Calculated properties

compound  symmetry  system  functional  remark  result
monoclinic Ba5YC6  C2/m, monoclinic  -  PBEsol  -  V/N 22 A^3/atom
C4H6N6O3  C2/c  at 2 GPa  DD-RSH-CAM  -  calculated energy band gap 5.3 eV
Li2O  Pnma  -  HSE06  doubtful  hole effective mass (harmonic mean over directions) 1.442 m_0
Zr3S3Se2Te  P3m1  -  sX-LDA  -  DOS within ~0.2 eV of E_F 0.182 states/eV per atom
tetragonal MoGeO4  I41md, tetragonal  -  PBEsol  -  DOS within ~0.4 eV of E_F 0.330 states/eV per atom; degree of spin polarisation around E_F 7.82 %; largest on-site spin moment 1.335 Bohr magnetons
monoclinic Sn2CuO3  P21/m, monoclinic  -  rev-vdW-DF2  -  ΔH_f -1.1 eV per atom
orthorhombic Yb4SiSe3  Cmmm, orthorhombic  -  SG4  -  DOS within ~0.4 eV of E_F 0.588 states/eV per atom
monoclinic Li2SnGeS4  Cm, monoclinic  -1% biaxial strain in the (100) plane  LAK  -  calculated energy band gap 2.5 eV
triclinic C26H10N4  P-1, triclinic  at 2 GPa  r2SCAN50  doubtful: the k-mesh, or the interpolation on it, may be too coarse  calculated energy band gap 2.4 eV
orthorhombic La4RhAg3  Pmm2, orthorhombic  -  r2SCAN+D3(BJ)  -  V/N 27 A^3/atom
thiourea (CH4N2S) phase VI  Pnma, orthorhombic  at 6 GPa  HSE06+D3  -  calculated minimum direct band gap 4.124 eV; hole effective mass (harmonic mean over directions) 1.381 m_0
Mo2VCr2N5  R3m  -  MACE-MPA-0 (machine-learned potential)  doubtful: it relaxed to a cell whose proportions differ from the given one's by over 8%  lowest zone-center optical phonon frequency (negative if imaginary) -81.66 cm-1
CO2  P42/mnm  -  SevenNet-l3i5 (machine-learned potential)  doubtful: it includes the strain energy of another functional's geometry  ΔH_f -1.3 eV per atom
monoclinic InSbS2  C2/m, monoclinic  -  PET-MAD-S 1.6 (machine-learned potential)  -  ΔH_f -0.5 eV per atom
orthorhombic MnRhAsO  Pmmn, orthorhombic  spins up-up-down-down  HSE06  -  magnetization M 0.0 Bohr magnetons per atom
tetragonal GePtO4  I41md, tetragonal  -  PBEsol  -  hole effective mass (harmonic mean over directions) 1.783 m_0
tetragonal dihafnium silicide (Hf2Si)  I4/mcm, tetragonal  -3% uniaxial strain along [100]  OFR2  -  V/N 18 A^3/atom
trigonal Ba2AlGaSn2H2  P3m1, trigonal  +0.75% uniaxial strain along [0001]  HSE06  -  calculated minimum direct band gap 1.039 eV
trigonal Sn2SiSSe5  P3m1, trigonal  -  r2SCAN+rVV10  -  bulk modulus B_0 35 GPa
Hf4ZrSe5Te5  P3m1  -  rev-vdW-DF2  -  DOS within ~0.4 eV of E_F 0.263 states/eV per atom
inverse spinel magnesium orthotitanate  Imma, orthorhombic  -1.5% biaxial strain in the (010) plane  rigid-ion Morse (force field)  -  strain energy 4.593 meV atom⁻¹; average in-plane normal stress (+ tensile, − compressive) -4.542 GPa
C6H5FN2  P-1  -  LDA  doubtful: it includes the strain energy of another functional's geometry  ΔH_f -0.3 eV per atom
monoclinic CrAsSe4  C2/m, monoclinic  spins up-up-down  HSE06  -  largest on-site spin moment 2.953 Bohr magnetons
monoclinic Si2H2Cl4  P21/c, monoclinic  -  HSE06+D3(BJ)  doubtful: it includes the strain energy of another functional's geometry  ΔH_f -0.9 eV per atom
Cr8N  P42/mnm  -  PBEsol  -  ΔH_f -0.1 eV per atom
orthorhombic SrPdSn4  Cmcm, orthorhombic  on the lattice of CaPdSn4  r²SCAN  -  avg. NN distance r_NN 2.893 Å; avg. NN distance at the Sr site (17 neighbors) 3.660 Å
rhombohedral Sb4Te3  R-3m, rhombohedral  -3% uniaxial strain along [11-20]  r2SCAN+D4  -  strain energy 4.710 meV atom⁻¹; uniaxial stress (tension positive) -1.588 GPa
InScZnO4  R3m  -1% biaxial strain in the (0001) plane  PBEsol  -  V/N 12 A^3/atom
rhombohedral indium(III) fluoride (InF3)  R-3c, rhombohedral  on the lattice of IrF3  PBEsol  without LO-TO splitting  maximum zone-center phonon frequency (no LO-TO splitting) 597 cm-1
monoclinic C10H8N2S2  P21/c, monoclinic  at 4 GPa  r2SCAN+D3(BJ)  -  calculated minimum direct band gap 2.642 eV
orthorhombic SrAu2GeO4  I222, orthorhombic  -3% uniaxial strain along [010], other dimensions held  revPBE0  -  calculated energy band gap 2.0 eV
Hg2C  Fm-3m  -  LDA (VWN)  -  DOS within ~0.2 eV of E_F 0.355 states/eV per atom; average v_F 4.498 10⁵ m/s